| formula | space group | case | theory | remark | surface energy [J/m2] | measured |
|---|---|---|---|---|---|---|
| CsCl-type LiHg | Pm-3m | (110) surface, 6.9 Å film | r2SCAN | - | 0.57 | - |
| trigonal Ni$_2$Co | P$\bar{3}$m1, #164 | (0001) surface, 6.0 Å thick film | PBEsol | - | 2.17 | - |
| tetragonal Ru$_2$SrAs$_2$ | I4/mmm, #139 | (100) surface, 8.3 Å thick film | PBEsol | - | 1.57 | - |
| orthorhombic ordered Al$_{0.5}$Ga$_{0.5}$P | Pmmn, #59 | (001) surface, 7.2 Å thick film | PBEsol | - | 0.64 | - |
| ZrTe | P-6m2 | (11-20) surface, 3.8 Å film | PBEsol | doubtful: it includes the strain energy of another functional's geometry | 1.18 | - |
| Ag (silver) | - | (111) surface, 9.4 Å thick film | EAM (force field) | - | 0.62 | Ag (Fm-3m): mean surface energy 1.14 J/m² (crystal-vapour) |
| monoclinic CoZr$_2$P | P2$_1$/m, #11 | (010) surface, 3.6 Å thick film | CHGNet 0.3.0 (machine-learned potential) | - | 1.46 | - |
| V2CSi | R-3m | (11-20) surface, 5.7 Å film | PET-OMAD-S (machine-learned potential) | - | 2.74 | - |